DFT results

amorphous B66Zr22Si12 oxynitride with 17% N by r²SCAN (remark: a learned potential made the glass) => low-frequency dielectric constant 7.305
HfYOx glass (Hf:Y = 95:5) by r2SCAN+rVV10 (remark: a learned potential made the glass) => mass density (ρ) 9.208 g/cc, Young modulus 139.138 GPa, cation coordination number (mean) 6.394, average bond distance 2.112 Å, formation energy E_f -3.731 eV/atom
InSnWOx glass (In:Sn:W = 78:12:10) by r2SCAN+rVV10 (remark: a learned potential made the glass) => mass density (ρ) 6.923 g/cc, Young modulus 103.172 GPa, cation coordination number (mean) 5.693, average bond distance 2.122 Å, formation energy E_f -1.853 eV/atom
Al-Si-O-N glass (cation ratio Al:Si = 55:45, N/(N+O) = 0.3) by r2SCAN+rVV10 (remark: a learned potential made the glass; this method failed its lab check; its conductivities tend to be low) => κ_AF(300 K) 1.27 W m⁻¹ K⁻¹, coefficient of thermal diffusivity at 300 K 0.577 mm²/s
amorphous Fe57B20P13Co10 by r²SCAN (remark: a learned potential made the glass) => harmonic heat capacity at 100 K 0.235 J/g·K, harmonic heat capacity at 150 K 0.340 J/g·K, harmonic heat capacity at 200 K 0.406 J/g·K, harmonic heat capacity at 250 K 0.449 J/g·K, harmonic heat capacity at 300 K 0.477 J/g·K, harmonic heat capacity at 400 K 0.510 J/g·K
silicon titanium oxide glass (Ti/(Si+Ti) = 0.08) by r2SCAN+rVV10 (remark: a learned potential made the glass) => minimum thermal conductivity at 300 K (Cahill-Pohl model) 1.0 W m⁻¹ K⁻¹, Cahill–Pohl κ_min in the high-temperature limit 1.2 W m⁻¹ K⁻¹, compressional wave velocity 5.71 km/s, transverse acoustic velocity 3.45 km/s
amorphous SrTiO3, Ba on Sr's site, mean over sites, Fermi level at the valence band's top, against bcc Ba and fcc Sr by r²SCAN (remark: the same calculation in HSE06 failed its lab check; a learned potential made the glass) => formation energy in charge state +1 0.26 eV, formation energy in charge state 0 0.36 eV, formation energy in charge state -1 3.76 eV
silicon-carbon glass (11 at.% Si and 89 at.% C, 3.115 g/cc) by r2SCAN+rVV10 (remark: a learned potential made the glass) => harmonic heat capacity at 100 K 0.0857 J/g·K, harmonic heat capacity at 150 K 0.213 J/g·K, harmonic heat capacity at 200 K 0.366 J/g·K, harmonic heat capacity at 250 K 0.527 J/g·K, harmonic heat capacity at 300 K 0.682 J/g·K, harmonic heat capacity at 400 K 0.950 J/g·K
Ge–Te–S glass (15 at.% Ge, 15 at.% Te and 70 at.% S) by r2SCAN+rVV10 (remark: a learned potential made the glass; this method failed its lab check; its conductivities tend to be low) => Allen–Feldman thermal conductivity κ_AF at T = 600 K 0.157 W m⁻¹ K⁻¹
Si₀.₆₆Zn₀.₂₃Ca₀.₁₁Ox glass by r2SCAN+rVV10 (remark: a learned potential made the glass) => mass density (ρ) 2.917 g/cc, Young modulus 69.244 GPa, cation coordination number (mean) 4.212, average bond distance 1.822 Å, formation energy E_f -2.757 eV/atom
lanthanum-oxygen glass (40 at.% La and 60 at.% O), Na at an interstitial site by HSE (remark: this method failed its lab check; a learned potential made the glass; the carrier often lies away from the defect) => σ of ε(+1/0) − E_VBM over sites 0.13 eV
yttrium-oxygen glass (40 at.% Y and 60 at.% O), Sn on the Y site, ⟨…⟩ over sites by HSE (remark: this method missed its lab check; a learned potential made the glass) => vertical level position in the gap measured from E_V, charge change +1 to 0 5.26 eV, vertical transition level (+1 → 0), depth below the conduction band minimum -0.05 eV, vertical level position in the gap measured from E_V, charge change 0 to +1 1.71 eV, vertical transition level (0 → +1), depth below the conduction band minimum 3.44 eV, vertical level position in the gap measured from E_V, charge change 0 to -1 4.28 eV, vertical transition level (0 → -1), depth below the conduction band minimum 0.87 eV
amorphous C55H45 at 2.090 g/cm³ by r2SCAN+rVV10 (remark: a learned potential made the glass; the glass is under strong stress) => pressure P 16.3 GPa
glassy Ca–Zr–Mg–B (68 at.% Ca, 20 at.% Zr, 5 at.% Mg and 7 at.% B) by r²SCAN (remark: a learned potential made the glass; the alloy has partly unmixed; not converged) => absolute thermoelectric power at 300 K 4.7 μV/K
amorphous Ge36Si17Sb16Te31 by r2SCAN+rVV10 (remark: a learned potential made the glass) => harmonic heat capacity at 500 K 0.271 J/g·K, harmonic heat capacity at 600 K 0.273 J/g·K
zirconium-aluminum-oxygen glass (18.2 at.% Zr, 18.2 at.% Al and 63.6 at.% O), Ti on the Zr site by HSE (remark: this method failed its lab check; a learned potential made the glass) => σ of ε(0/-1) − E_VBM over sites 0.36 eV
Al₀.₄₅Si₀.₃₉Sc₀.₁₆Ox glass by HSE (remark: a learned potential made the glass) => theoretical electronic band gap taking tail states into account 5.484 eV
In–Ge–Te glass (11 at.% In, 33 at.% Ge and 56 at.% Te) by r2SCAN+rVV10 (remark: a learned potential made the glass; this method failed its lab check; its conductivities tend to be low) => Allen–Feldman thermal conductivity κ_AF at T = 100 K 0.141 W m⁻¹ K⁻¹, Allen–Feldman thermal conductivity κ_AF at T = 150 K 0.148 W m⁻¹ K⁻¹, Allen–Feldman thermal conductivity κ_AF at T = 200 K 0.150 W m⁻¹ K⁻¹, Allen–Feldman thermal conductivity κ_AF at T = 250 K 0.151 W m⁻¹ K⁻¹, Allen–Feldman thermal conductivity κ_AF at T = 400 K 0.152 W m⁻¹ K⁻¹, Allen–Feldman thermal conductivity κ_AF at T = 500 K 0.153 W m⁻¹ K⁻¹
Si₀.₇₄Al₀.₂₆Ox glass by r2SCAN+rVV10 (remark: a learned potential made the glass; the cells have voids) => harmonic heat capacity at 500 K 0.980 J/g·K, harmonic heat capacity at 600 K 1.04 J/g·K
Si-Al-Hf-O-N glass (cation ratio Si:Al:Hf = 40:31:29, N/(N+O) = 0.5) by r2SCAN+rVV10 (remark: a learned potential made the glass; this method failed its lab check; its conductivities tend to be low) => Allen–Feldman thermal conductivity κ_AF at T = 600 K 1.06 W m⁻¹ K⁻¹
Hf₀.₇₄Ta₀.₁₈Ge₀.₀₈Ox glass by r2SCAN+rVV10 (remark: a learned potential made the glass) => harmonic heat capacity at 100 K 0.121 J/g·K, harmonic heat capacity at 150 K 0.178 J/g·K, harmonic heat capacity at 200 K 0.223 J/g·K, harmonic heat capacity at 250 K 0.257 J/g·K, harmonic heat capacity at 300 K 0.283 J/g·K, harmonic heat capacity at 400 K 0.316 J/g·K
amorphous Ge38Sb19S43 by r2SCAN+rVV10 (remark: a learned potential made the glass; this method failed its lab check; its conductivities tend to be low) => Allen–Feldman thermal conductivity κ_AF at T = 100 K 0.179 W m⁻¹ K⁻¹, Allen–Feldman thermal conductivity κ_AF at T = 150 K 0.195 W m⁻¹ K⁻¹, Allen–Feldman thermal conductivity κ_AF at T = 200 K 0.202 W m⁻¹ K⁻¹, Allen–Feldman thermal conductivity κ_AF at T = 250 K 0.206 W m⁻¹ K⁻¹, Allen–Feldman thermal conductivity κ_AF at T = 400 K 0.211 W m⁻¹ K⁻¹, Allen–Feldman thermal conductivity κ_AF at T = 500 K 0.212 W m⁻¹ K⁻¹
Sb–Se glass (6 at.% Sb and 94 at.% Se) by r2SCAN+rVV10 (remark: a learned potential made the glass; this method failed its lab check; its conductivities tend to be low) => κ_AF(300 K) 0.135 W m⁻¹ K⁻¹, coefficient of thermal diffusivity at 300 K 0.105 mm²/s
glassy Fe–Ta–B (73 at.% Fe, 11 at.% Ta and 16 at.% B) by r²SCAN (remark: a learned potential made the glass) => mass density (ρ) 9.025 g/cc, mean coordination number ⟨r⟩ 12.235, average bond distance 2.544 Å, formation energy E_f 0.048 eV/atom